Q: What does HSE06 on r2SCAN geometries (VASP) give for Ge on Ga's site at the coherent twin boundary on (111) in gallium phosphide (No. 216) (rotation-type twin, net charge +1, vs. the equivalent bulk site on whichever side of the polar fault is lower in energy) (remark: not checked against measurements; uncertain by about 0.005 eV from the potential step across the fault)?
A: The site energy E_site in hexagonal (ABA) stacking at a distance of 1.2 Å from the central plane of the fault in the anion-face direction is 0.006 eV and the segregation energy in a cubic-stacked layer 2.0 Å from the fault centre towards the cation face is -0.005 eV.

Task: estimate the scalar-relativistic PBE0 result for an isolated pair of neutral Si atoms (lowest electronic state found, relative to the separate atoms) (remark: not checked against measurements).
Answer: pair potential V(r) at r = 1.5 Å 4.651 eV, pair potential V(r) at r = 1.6 Å 1.757 eV, pair potential V(r) at r = 1.8 Å -1.552 eV and pair potential V(r) at r = 2 Å -2.964 eV

Q: What does RPBE//r2SCAN+rVV10 give for the removal of one surface atom as AlCl2(g) on Al(100) slab, initially bare, with Cl surface coverage of 6.3 atoms per square nanometre (lateral cell area of 1.27 nm²) (remark: not checked against measurements; a rebuilt layer, which a real surface needn't reach; an upper bound)?
A: The removal energy at the easiest site found, with any ligands taken from the surface is 1.83 eV.

Task: estimate the GGA-PBEsol result for CuAu3 (Pm-3m) (remark: not checked against measurements).
Answer: ballistic conductance per unit area across the (001) plane 0.674 ×10¹⁵ S/m², ballistic conductance per unit area across the (110) plane 0.701 ×10¹⁵ S/m², ballistic conductance per unit area across the (111) plane 0.683 ×10¹⁵ S/m² and ballistic conductance per area, mean over all planes 0.687 ×10¹⁵ S/m²

Task: estimate the ωB97M-V//ωB97X-D3(BJ) result for gaseous 2-C4F6 (name: hexafluoro-2-butyne) (remark: not checked against measurements; unsure, as CCSD(T) disagrees).
Answer: VDE of the anion 2.53 eV

Task: estimate the r²SCAN result for H at an interstitial site adjacent to H at an interstitial site in rutile titanium dioxide (charge +2, C1 symmetry, local vibrational mode: the 2nd highest of 4, mainly a stretch of O-H) (remark: the perfect host has unstable modes in r2SCAN).
Answer: fraction of the mode's kinetic energy on one of the two H atoms of the defect 0.94, fraction of the mode's kinetic energy on one O atom 0.98 Å from the defect H atom 0.06 and angle between the c axis and the displacement of one of the two H atoms in the defect 87 °

Q: What does r2SCAN-D4//ωB97X-D3(BJ) give for the reactant complex of the gas-phase ligand exchange WCl5 + Zn(C2H5)2 → W(C2H5)Cl4 + Zn(C2H5)Cl (doublet) (remark: not checked against measurements; strong spin-orbit coupling is left out)?
A: The relative enthalpy at 298 K (vs. separated reactants) is -23.4 kJ/mol.

Task: estimate the ωB97M-V//r2SCAN+rVV10 result for the ligand transfer Cl* + Sn(acac)2 → acac* + SnCl(acac), which hands acac to a top Hf atom (originally bonded to 4 O and 3 Cl) on chlorinated m-HfO2(-111) with 9.2 Cl/nm² (lateral cell area of 1.31 nm²) (remark: not checked against measurements; includes the strain of a crowded layer).
Answer: E_ads before reaction (negative = bound) -0.81 eV

Q: What does r2SCAN with semicore states give for an In atom (bonded to 5 O at 2.09 to 2.23 Å) in amorphous phase of In-Ga-Zn-O with 2:3:1 cation stoichiometry (pristine structure from quench run 1) (remark: such values missed their lab check, which had only other elements; a learned potential made the glass)?
A: The ¹¹⁵In quadrupole coupling C_Q (eQV_zz/h) is -204 MHz.

Q: What does r²SCAN give for polar orthorhombic (Pca21) Hf0.5Zr0.5O2 with Sn on 6.25% of the cation sites ((111) film at 0% biaxial strain, one quasi-random Hf15Zr15Sn2O64 cell, single domain, axis 1 the long one and 3 along the polarization as counted from fluorite) (remark: not checked against measurements)?
A: The elastic stiffness constant C44 is 90 GPa, the elastic stiffness constant C55 is 79 GPa and the elastic stiffness constant C66 is 124 GPa.

Task: estimate the optB88-vdW//r2SCAN+rVV10 result for the reaction Mo(C6H6)2 → C12H11Mo* + H* (by C-H scission) at a full inhibitor layer of aniline (bound by aniline → C6H6N* + ½ H2; 2.6 per nm²), less one molecule per cell, on bare (110) face of molybdenum (lateral cell area: 1.54 nm²) (remark: not checked against measurements).
Answer: barrier height measured from the adsorbed state 0.27 eV

Task: estimate the ωB97M-V//ωB97X-D3(BJ) result for gaseous RhCp(PH3)⁺ (cation of: (cyclopentadienyl)(phosphine)rhodium).
Answer: ground-state spin multiplicity (2S + 1) 2